Calculated properties

crystal	symmetry	theory	result
Ta2RuAu	I4/mmm	DFT-r2SCAN	ε_2 at 0.5 eV excluding the intraband (Drude) term 27; ε_2 at 0.75 eV excluding the intraband (Drude) term 37; ε_2 at 1 eV excluding the intraband (Drude) term 21; ε_2 at 1.25 eV excluding the intraband (Drude) term 23; ε_2 at 1.5 eV excluding the intraband (Drude) term 26; ε_2 at 2 eV excluding the intraband (Drude) term 33
ScHfRuCu	P4mm	DFT-r2SCAN	ε_2 at 3 eV excluding the intraband (Drude) term 11; ε_2 at 5 eV excluding the intraband (Drude) term 11